DFT results

1. orthorhombic Mg₄La₂PtPd in Amm2, substitutional Y impurity at the La site (Y_{La}) (next to 10 Mg and 3 Pd), 1 out of 6: MACE-MPA-0 (machine-learned potential) substitution energy E_sub 0.08 eV
2. orthorhombic YCuO₃ in Pbcm: DD-r²SCANH calculated width of the largest electronic gap close to EF 2.715 eV, calculated energy gap between occupied and unoccupied states 2.715 eV